Calculated properties

With PBEsol, we obtain for Cd3Hg2SeTe4 (R3m, No. 160) (-0.8% biaxial strain in the (10-10) plane) a mean atomic volume of 32.8 Å3/atom.